orthorhombic Ga5Cu [Cmmm]; r²SCAN; volume-specific absorption cross-section σ_abs/V of a small sphere in H₂O (400–700 nm) 5.4 μm²/μm³; volume-specific absorption cross-section σ_abs/V of a small sphere in H₂O (700–1350 nm) 1.6 μm²/μm³
Te2Se [P-3m1]; r2SCAN+rVV10; volume-specific absorption cross-section σ_abs/V of a small sphere in H₂O (400–700 nm) 2.5 μm²/μm³; volume-specific absorption cross-section σ_abs/V of a small sphere in H₂O (700–1350 nm) 0.54 μm²/μm³
cubic Ni21W2B6 [Fm-3m]; r²SCAN; volume-specific absorption cross-section σ_abs/V of a small sphere in H₂O (400–700 nm) 14 μm²/μm³; volume-specific absorption cross-section σ_abs/V of a small sphere in H₂O (700–1350 nm) 4.3 μm²/μm³
hexagonal IrNiZr [P63/mmc]; r²SCAN; volume-specific absorption cross-section σ_abs/V of a small sphere in H₂O (400–700 nm) 11 μm²/μm³; volume-specific absorption cross-section σ_abs/V of a small sphere in H₂O (700–1350 nm) 5.1 μm²/μm³